According to PET-OMAD-S+D3(BJ) (machine-learned potential), WSeS (C2/m) (C2/m order with 65% unlike pairs) has a V/N of 18 Å3/atom.
According to PET-OMat-S (machine-learned potential), LiCaFeO3 (C2) has a V/N of 11 Å3/atom.